Computed values

When HF2⁻-induced splitting of Ge(SiH3)(OH)2-SiH3 (SiGe model cluster) at its Ge–Si bond under aqueous conditions (1 further explicit water, etchant at 1 mol/L, associative path) is calculated with DLPNO-CCSD(T)/CBS//B3LYP-D4 plus ωB97M-V/SMD solvation (remark: this method missed its lab check; no saddle was found, so a constrained structure stands in for it; with so few waters the separated reactants lie too high, so the etchant seems too reactive), the G(TS2) − G(separated reactants) for the Ge–Si bond-breaking step at 25 °C is 139.7 kJ/mol. We ran hybrid DFT (HSE06) on copper incorporated on the silicon sublattice in 4H-SiC (at the h site of Si, total magnetic moment 2 μ_B for q = -1 and 1 μ_B for q = -2) (remark: such values missed their lab check) and found that its Franck–Condon shift dFC in charge state -1, from the geometry of charge state -2 is 0.27 eV, its S (q = -1, from the q = -2 geometry) is 4.3, its effective phonon frequency ħΩ for charge state -1 in the -1/-2 configuration coordinate diagram is 52 meV, its Franck–Condon shift dFC in charge state -2, from the geometry of charge state -1 is 0.28 eV, its S (q = -2, from the q = -1 geometry) is 4.3 and its effective phonon frequency ħΩ for charge state -2 in the -1/-2 configuration coordinate diagram is 53 meV. We ran PBEsol (partly with r2SCAN force constants) + T-matrix and Boltzmann transport on V on Mg's site in MgO (Fm-3m) (neutral, 3 unpaired electrons, 1e20 defects/cm³) (remark: the same calculation in r2SCAN missed its lab check; leaves out scattering by the defect's spin or reorientation) and found that its suppression of the phonon thermal conductivity at 300 K is 10 % and its increase in thermal resistivity at 300 K is 2.1 m K/kW. When interstitial phosphorus (P_i) diffusion in IrAl (Pm-3m) (highest TS for 3D diffusion, P coordination: 3 Al + 2 Ir, off-lattice host Al) is calculated with DFT (r2SCAN) (remark: the real crystal is probably full of vacancies, unlike this ideal one; rough, from a coarse k-mesh), the relaxation volume is 26.0 Å3. We ran transition-state theory on optB88-vdW//r2SCAN+rVV10 on HfI4 adsorbed on bare W(110) (1.13 nm² cell) (remark: not checked against measurements) and found that its Arrhenius E_des for intact molecular desorption at 250 °C is 4.53 eV, its decadic logarithm of the molecular desorption rate constant in s⁻¹ at 150 °C is -36.0, its decadic logarithm of the molecular desorption rate constant in s⁻¹ at 250 °C is -25.7, its decadic logarithm of the molecular desorption rate constant in s⁻¹ at 350 °C is -18.7 and its decadic logarithm of the molecular desorption rate constant in s⁻¹ at 450 °C is -13.7. When Bi-doped SiGe (F-43m, 8.7×10²⁰ cm⁻³, 3.7% of Ge sites substituted) (non-SOC calculation, ordered alloy host at its undoped r2SCAN lattice constants, periodic neutral impurity array) is calculated with DFT (r2SCAN) (remark: not checked against measurements), the electron–dopant scattering potential (rms matrix element × cell volume) for states 1.07 Å⁻¹ apart and 0.12 eV from the band edge is 46 eV Å³. When an added C atom (bonded to 2 O at 1.26 to 1.30 Å and 1 Si at 1.90 Å; 1.9 Å into the amorphous SiO2 from the interface at the C face (000-1) of 4H-SiC) at interstitial C (charge +2; 1.9 Å into the amorphous SiO2 from the interface at the C face (000-1) of 4H-SiC) in a stack of SiO2 on the basal planes of 4H-SiC is calculated with hybrid DFT (HSE06) (remark: one small model of the interface), the ground-state IAO charge of C is 0.35 e. We ran RPBE ΔSCF on r2SCAN+rVV10 geometries on a C atom (in CO; bonded to O, and to 3 Ir of the surface) of the adsorbed product of the step CoCp(CO)2 → Co(C5H5)(CO)* + CO* on Ir(111) (clean surface) (adsorbed at a surface density of 0.98 × 10¹⁴ per cm²) (remark: not checked against measurements; the product may have lower forms) and found that its C 1s core-level shift (CLS) referenced to gaseous CpCo(CO)₂ (C bonded to O and Co) after addition of the adsorbate-free substrate's work function is -1.76 eV. When an O atom (bonded to 1 In and 3 Zn; 3.20 Å from the defect) at an O vacancy (charge 0; the missing O was bonded to 2 In and 3 Zn; nearest metals Zn at 1.7 Å, In at 2.0 Å, Zn at 2.2 Å, Zn at 2.6 Å and In at 2.6 Å) in non-crystalline In-Zn oxide of metal composition In:Zn = 1:1 is calculated with LAK on r2SCAN geometries (remark: such values missed their lab check; a learned potential made the glass), the ¹⁷O NMR quadrupolar coupling parameter C_Q is -1.72 MHz. When chlorine substituting for oxygen in amorphous indium gallium oxide with In:Ga = 2:1 (averaged over sites, EF = CBM, ½Cl2 and ½O2 references) is calculated with HISS (remark: a learned potential made the glass; not checked against measurements; some sites trap no further electrons; some of its traps are shallow in r2SCAN, and may ionise in a larger cell), the formation energy in charge state -1 is 3.68 eV. We ran rev-vdW-DF2 on the TaN(10-11) surface reaction Ta(NH2)Br3* → Ta(NH2)Br2* + Br* (ε phase, N-terminated slab) (remark: this method missed its lab check; no saddle, as the path falls straight to the products; the top lies below the separated reactants or products) and found that its E_max(proposed path) − E(adsorbed reactant) is -0.06 eV. When Ti2TlC (P63/mmc) (cell and coordinates from the r²SCAN meta-GGA) is calculated with DFT (r2SCAN), the average Fermi velocity is 5.37 ×10⁵ m/s.